DFT results

We ran HSE06 on r2SCAN geometries on an In atom (neighbours O at 2.02, 2.04, 2.16, 2.21 and 2.41 Å; nearest metal Ga at 3.11 Å; 4.9 Å from the defect) at an O vacancy (charge +1; the missing O was bonded to 1 In and 3 Zn; nearest metals In at 2.1 Å, Zn at 2.1 Å, Zn at 2.4 Å, Zn at 3.0 Å and Zn at 3.1 Å) in low-density amorphous InGaZnO4 (4.75 g/cm³) (remark: not checked against measurements; a learned potential made the glass; it may ionize in a larger cell; this method's Ga and In couplings were 30 to 70% too small in two measured radicals; the isotropic part lacks core polarization; this form is never the stable one in HSE06) and found that its isotropic part of the ¹¹⁵In hyperfine tensor is 116 MHz, its ¹¹⁵In A-tensor principal value (smallest by absolute value) is 112 MHz, its principal ¹¹⁵In hyperfine coupling constant of intermediate magnitude is 112 MHz and its ¹¹⁵In A-tensor principal value (largest by absolute value) is 123 MHz.